Calculated properties

monoclinic ZrO₂, point defect Ga_Zr, q = -1 / HSE06 / k_stretch(Ga–O) for the 2nd closest O atom to Ga: 2.8 eV/Å²